DFT results

Formula, Symmetry, Functional, Result
GdNi7O12, Im-3, r2SCAN+U, field gradient Vzz (Gd) 0.00 ×10²¹ V/m²; field gradient Vzz (O) -11.8 ×10²¹ V/m²; field gradient's asymmetry (O) 0.31; quadrupole coupling size (O) 7.31 MHz; highest NQR line (O) 2.15 MHz
TiSe (titanium(II) selenide), "P21/m, monoclinic", r2SCAN+rVV10, nearest neighbours (Ti–Se) 2.59 Å
Sr2LaZn2, P4/mbm, r²SCAN, unscreened plasma energy of free electrons 2.91 eV; least unscreened plasma energy over polarisations 2.48 eV; lowest plasmon 9.97 eV; plasmonic quality −ε1/ε2 at 633 nm 0.50; sunlight absorbed by an opaque piece 39 %; daylight through a 10 nm film 38 %
NiSnP, "P21/c, monoclinic", r²SCAN, states at the Fermi level 0.15 per eV per atom
TlAg2CeBr6, "R3, rhombohedral", HSE, sizes of the largest moments within atomic spheres (Ce) 0.99 μB
Sc6Ni5Ru, Cmmm, r²SCAN, mean Bader basin volume (Sc) 10.7 Å³; mean Bader basin volume (Ni) 20.1 Å³; mean Bader basin volume (Ru) 24.2 Å³
MgNiNpO6, C2/c, r2SCAN+U, nearest neighbours (Ni–O) 1.87 Å; nearest neighbours (Np–O) 1.95 Å; nearest neighbours (Mg–O) 2.09 Å
Rb4HgCl6, "R-3c, rhombohedral", r2SCAN+rVV10, formation energy -1.9 eV/atom
SrPt4Bi, "F-43m, cubic", r²SCAN, interband ε2 (0.5 eV) 29; interband ε2 (0.75 eV) 86; interband ε2 (1 eV) 78; interband ε2 (1.25 eV) 36; interband ε2 (1.5 eV) 26; interband ε2 (2 eV) 16
GeSiON2, "P21, monoclinic", r²SCAN, electron density of states mass 0.42 m_e; effective density of conduction states at 300 K 6.9e+18 per cm³; distance to the next conduction band 1.53 eV; hole mass 4.0 m_e; hole density of states mass 7.3 m_e; effective density of valence states at 300 K 4.9e+20 per cm³
SrTaGe3, "P63/mmc, hexagonal", r²SCAN, mean Bader charge (Sr) 1.38 e; mean Bader charge (Ta) 0.92 e; mean Bader charge (Ge) -0.77 e
La3Rh9B2As, "P-3m1, trigonal", r²SCAN, resistivity times mean free path along worst axis 30.5 ×10⁻¹⁶ Ω m²
Sr2Cu3P4, "Ibam, orthorhombic", r²SCAN, formation energy -0.7 eV/atom
La2Ni4GaGe3, P-4m2, r²SCAN, "electrons per atom (filled shells, Ge 4p) 3.0; band centre from the Fermi level (filled shells, Ge 4p) -3.09 eV"
C12H24Cl2CuN4O18Sr2, "P-1, triclinic", HSE, sizes of the largest moments within atomic spheres (Cu) 0.75 μB
PdSb2S4, "P21/c, monoclinic", HSE, theoretical least direct gap 1.64 eV; theoretical band gap with spin-orbit coupling 1.40 eV; theoretical least direct gap with spin-orbit coupling 1.63 eV